Calculated properties

- monoclinic ordered Hf0.5Ti0.5Pd (P21/m): r2SCAN N(E_F) with SOC 0.83 per eV per atom
- Cs3NaRe6(CN)6Se8 (Pmn21): r2SCAN + spin-orbit coupling VB spin splitting 0.00 meV, SOC-induced conduction-band spin splitting 0.00 meV